Simulation summary

## boron nitride (F4̄3m), Ru_B center, q = +1, defect density 1×10²⁰ cm⁻³, RTA at 300 K, without phonon-carrier scattering
PBEsol (partly with r2SCAN force constants) + T-matrix and Boltzmann transport results
remark: the same calculation in r2SCAN missed its lab check on dopants that give free carriers; the defect's scattering is probably a little low; from a small supercell, whose images affect the defect strongly
cut-off frequency below which phonon modes account for 50% of the lattice heat conduction: 12 THz
cutoff phonon mean free path for 50% accumulation of κ_lat: 110 nm

## gaseous SnH3F, name: fluorotrihydridotin
B2GP-PLYP-D3(BJ)//ωB97X-D3(BJ) results
remark: not checked against measurements
vertical ionization potential: 11.92 eV
adiabatic ionization energy (rearranged cation): 9.08 eV
EA_ad: 0.14 eV
VDE (anion): 1.80 eV

## decomposition of surface-bound O₂ to 2 surface-bound oxygen atoms on the W(110) facet
optB88-vdW//rev-vdW-DF2 results
remark: the same calculation in rev-vdW-DF2 missed its lab check; it probably has a faster way to split; the saddle is mainly another motion than the bond's breaking
barrier height from the adsorbed reactant to the transition state: 0.10 eV
saddle-point energy with respect to the gaseous reactant: -1.55 eV

## low quartz (silicon(IV) oxide), C_Si center, charge +1, spin 1/2, about C1 symmetry, nucleus: Si with 4 O at 1.61 to 1.62 Å, 3.49 Å from the atom with the most spin
DD-PBE0 on HSE06 geometries results
remark: the isotropic part lacks core polarization
A_iso(²⁹Si): 1.56 MHz
anisotropic HF interaction constant b for ²⁹Si (defined by A∥ = a + 2b): -0.42 MHz

## amorphous Al₂O₃ surface with an OH density of 7.2 nm⁻², reaction O-H* + SiMe2Cl2 → O-SiMe2Cl* + HCl (SiMe2Cl2 = dichlorodimethylsilane), cell footprint 1.11 nm², gas pressure set to 10 Pa
transition-state theory on rev-vdW-DF2//r2SCAN+rVV10 results
remark: this method missed its lab check on sticking probabilities; one patch of a glass that a learned potential made; the adsorbed product is no minimum; the slab has a lower form
log10(net TOF / s⁻¹) at 150 °C, without competing reactions: 4.4
log10(net TOF / s⁻¹) at 250 °C, without competing reactions: 4.3
log10(net TOF / s⁻¹) at 350 °C, without competing reactions: 4.2
log10(net TOF / s⁻¹) at 450 °C, without competing reactions: 3.9

## elemental ruthenium (P6₃/mmc), substitutional Sn solute on the Ru site at a coherent (101̄2) twin boundary
PBEsol on r2SCAN geometries results
remark: not checked against measurements; the reference site may not be converged
E_seg at the tighter in-plane site of the fault, negative for binding: -0.074 eV
minimum segregation energy among sites near the fault, negative if attractive: -0.513 eV

## glassy InGaZnO₄, O atom (bonded to 1 In, 1 Ga and 1 Zn; 3.72 Å from the defect) at interstitial H (charge +1; as a hydroxyl; nearest metals Ga at 2.4 Å, Ga at 2.6 Å, In at 2.7 Å, In at 2.8 Å and In at 2.8 Å)
DFT-r2SCAN results
remark: not checked against measurements; a learned potential made the glass; without the cell's charged background, about 0.2 eV higher per unit of positive charge; with the core hole its sign may differ
ΔEB(O 1s, initial state) with respect to the pristine-film O average: 0.01 eV
ΔEB(O 1s, initial state) with respect to the same site in the defect-free cell: 0.09 eV

## wurtzite ZnO with 16.7% Sr on the cation sublattice, fully relaxed, single Zn₄₀Sr₈O₄₈ SQS
r2SCAN+rVV10 results
remark: not checked against measurements
static relative permittivity εr normal to c at constant strain: 9.07
low-frequency dielectric constant for E ∥ c, clamped cell: 10.20

## surface reaction C5H5* → cyclo[CCHCHCHCH]* + H* over Ni(111)
RPBE//rev-vdW-DF2 results
remark: not checked against measurements
energy of reaction with all species adsorbed separately: 0.74 eV

## a-In-Ga-O (cation ratio In:Ga = 1:2), O atom (bonded to 1 In and 3 Ga; 3.04 Å from the defect) at an O vacancy (charge 0; the missing O was bonded to 1 In and 3 Ga; nearest metals In at 1.8 Å, Ga at 1.9 Å, Ga at 2.3 Å, Ga at 2.3 Å and Ga at 3.2 Å)
DFT-r2SCAN results
remark: not checked against measurements; a learned potential made the glass; with the core hole its sign may differ
ΔEB(O 1s, initial state) with respect to the pristine-film O average: -0.08 eV
ΔEB(O 1s, initial state) with respect to the same site in the defect-free cell: 0.01 eV

## monoclinic hafnium(IV) oxide (P2₁/c), (C_O–N_O) defect complex, charge state +1, at the O site coordinated by 3 Hf at 2.04–2.14 Å
DFT-r2SCAN results
Bader atomic charge at a single Hf site (distance to defect centre: 3.1 Å): 2.61 e
Bader atomic charge at a single O site (distance to defect centre: 3.2 Å): -1.29 e
Bader atomic charge at a single O site (distance to defect centre: 3.3 Å): -1.35 e
Bader atomic charge at a single O site (distance to defect centre: 3.5 Å): -1.31 e
Bader atomic charge at a single Hf site (distance to defect centre: 3.6 Å): 2.64 e
Bader atomic charge at a single O site (distance to defect centre: 3.6 Å): -1.31 e

## Mo₂N(001) slab (β phase, Mo/N termination) with Mo(PF₃)₆ adsorbed
rev-vdW-DF2 results
remark: this method missed its lab check
ΔE_ads (negative for stable adsorption): -0.58 eV
formation energy taking Mo(s), HF(g), PH₃(g) and H₂(g) as the reference states: -12.04 eV

## dissociation of adsorbed CH₂C into adsorbed CHC and H on the N/Ti-terminated TiN(100) surface
harmonic transition-state theory on optB88-vdW//rev-vdW-DF2 results
remark: the same calculation in rev-vdW-DF2 missed its lab check on barriers
log₁₀ of the forward rate constant kf (s⁻¹) at 200 °C: 0.2
log₁₀ of the forward rate constant kf (s⁻¹) at 300 °C: 2.7
log₁₀ of the forward rate constant kf (s⁻¹) at 400 °C: 4.4
log10 of the reverse rate constant in s⁻¹ at 300 °C, per site at unit coverages: 6.6

## pristine Mo(110), reaction Mo(cht)(CO)3 → Mo(cht)(CO)3* (between the inhibitors; Mo(cht)(CO)3 = tricarbonyl(cycloheptatriene)molybdenum) at a full inhibitor layer of trimethoxy(propyl)silane (bound by Si(nPr)(OMe)3 → SiC5H13O2* + CH2O* + ½ H2; 2.0 per nm²), cell footprint 1.54 nm², gas pressure set to 10 Pa
transition-state theory on optB88-vdW//r2SCAN+rVV10 results
remark: not checked against measurements; from a constrained structure, not a true saddle; the inhibitors move aside, over an unknown barrier; the top may be a constrained point on the way into the layer; with estimated vibrations
Arrhenius activation energy for reaction from the adsorbed state (250 °C): 1.10 eV
log10 of the first-order rate constant for reaction of the adsorbed species, in s⁻¹, at 250 °C: -0.9
log10(k_−1/s⁻¹) for the reverse step at 250 °C: -9.7
base-10 logarithm of the reactive sticking coefficient, 250 °C: -10.9

## clean Si0.5Ge0.5(001)-2×1, band of the Si-Si stretch of SiH bonded to two Cl and Si (mixed with the motion of the slab's own bonds; symmetric Si-Cl stretch of Cl bonded to Si; one mode per cell) at the reacting site after the step SiH2Cl2(g) → SiHCl2* + H* (at the two atoms of one dimer (bare Si and bare Si)), 2.5 nm² cell
rev-vdW-DF2 results
remark: the product may have lower forms
harmonic normal-mode frequency: 430 cm⁻¹

## SiClCH₃(ads) → SiCH₃(ads) + Cl(ads) on Si-terminated C54-phase TiSi₂(111)
optB88-vdW//rev-vdW-DF2 results
remark: the same calculation in rev-vdW-DF2 missed its lab check
barrier height from the adsorbed reactant to the transition state: 0.47 eV